CuSi₃Y₂ in No. 191; r²SCAN; bare intraband plasma frequency ħω_p: 3.42 eV; minimum Drude plasma frequency over polarization directions: 3.03 eV; lowest bulk plasmon energy: 15.60 eV; αs (opaque sample): 48 %; visible transmittance T_vis at a film thickness of 10 nm: 23 %; spectral width of the hyperbolic regime: 0.00 eV